NiCu2Sn2 (P-6m2), +3.6% shear strain between [1-100] and [0001] | MACE-MPA-0 (machine-learned potential) | lowest zone-center optical phonon frequency (negative if imaginary) 68.26 cm-1
L12-ordered Au₃Cu, -3% axial strain in the [111] direction | EAM (force field) | lowest zone-center optical phonon frequency (negative if imaginary) 80.33 cm-1
CsKMgSe₂ (I4̄m2) | DFT (LDA) | lowest zone-center optical phonon frequency (negative if imaginary) 37.62 cm-1
S₂Se₄Zr₃ (P3̄m1), under biaxial strain of -2% in the (0001) plane | GFN1-xTB (tight binding) (remark: doubtful: it relaxed to a cell whose proportions differ from the given one's by over 8%) | lowest zone-center optical phonon frequency (negative if imaginary) 18.05 cm-1
Ca4AsSeSCl (I-4m2), -0.5% uniaxial strain along [100] | DFT-PBEsol | lowest zone-center optical phonon frequency (negative if imaginary) 89.39 cm-1
Cu₃Nb (P4/mmm) | DFT-PBEsol | lowest zone-center optical phonon frequency (negative if imaginary) 130.6 cm-1 | basal-plane ρ_e-ph at 300 K 10.03 μΩ·cm | electron-phonon coupling constant λ 0.468 | electron mean free path at 300 K 8.332 nm
Zn4SSeTe2 (R3m) | DFT-r2SCAN | lowest zone-center optical phonon frequency (negative if imaginary) 37.54 cm-1 | direction-averaged lattice contribution to the thermal conductivity at 300 K 8.062 W m-1 K-1 | κ_ph(300 K) perpendicular to the c axis 8.553 W m-1 K-1 | κ_l,avg (300 K, no isotope scattering) 8.317 W m-1 K-1
Al₄Ge₂LaPd (R3̄m) | SevenNet-l3i5 (machine-learned potential) | lowest zone-center optical phonon frequency (negative if imaginary) 50.16 cm-1